When a 2D slab of InS (+1.6% uniaxial strain in its plane, at right angles to a shortest lattice vector, other dimensions held) is calculated with GGA-PBE, the EA is 4.74 eV. When a 2D slab of CrCl3 (on the lattice of CrBr3) is calculated with GGA-PBE, the EA is 5.15 eV.